DFT results

Q: What does r2SCAN give for a (110)-oriented ordered Hf$_{0.2}$Ti$_{0.8}$C surface (I4/mmm) (d$_{slab}$ = 8.7 Å)?
A: The work function is 4.3 eV.

Q: What does r2SCAN give for a (101)-oriented Co$_2$PtNi$_2$Al$_5$ surface (P4/mmm) (d$_{slab}$ = 8.3 Å) (remark: doubtful)?
A: The specific surface energy is 2.2 J/m^2.

Q: What does PET-OMat-S (machine-learned potential) give for Pt substituting for Ni (next to 3 Sb) in La2Ni2SbP (P-6m2) (1 in 8)?
A: The energy of substitution is -0.6 eV.

Q: What does HSE06 give for a neutral vacant Pt site in PtPd$_3$In$_4$ (R3) (cell size N$_{atoms}$ = 32) (remark: doubtful)?
A: The DOS within ~0.4 eV of E$_F$ is 0.244 states/eV per atom.